monoclinic Cd3Zn2SeTe2S2 [Pm] was studied in HSE06 hybrid DFT, where its calculated band-gap energy equals 1.45 eV.
Within rev-vdW-DF2, alpha-hafnium diantimonide is found to have a calculated band-gap energy of 0.00 eV.
a (11-20)-oriented rhombohedral Ir3Pt surface [R-3m] (4.1 Å thick layer) was studied in HSE06 hybrid DFT, where its calculated band-gap energy equals 0.00 eV.
In the lab, bulk OsP4 (h, triclinic, P-1) shows a band gap of 0.6 eV (powder, 450 to 500 K, thermal gap, twice the resistivity activation energy, resistivity vs temperature). a (001)-oriented beta-osmium tetraphosphide surface (11.7 Å thick layer) was studied in HSE06 hybrid DFT, where its calculated band-gap energy equals 0.97 eV.
a (11-20)-oriented trigonal PdNi2InSb surface [P3m1] (6.3 Å thick layer) was studied in HSE06 hybrid DFT, where its calculated band-gap energy equals 0.00 eV.
Within r²SCAN-L, orthorhombic NaAgN2O4 [Fdd2] is found to have a calculated band-gap energy of 2.15 eV.
Within DFT-LDA, a (11-20)-oriented rhombohedral ZrInSeS surface [R3m] (5.4 Å thick layer) is found to have a calculated band-gap energy of 0.00 eV.
Within HSE06 hybrid DFT, a (010)-oriented monoclinic WInO4 surface [P21/c] (7.2 Å thick layer) is found to have a calculated band-gap energy of 0.00 eV.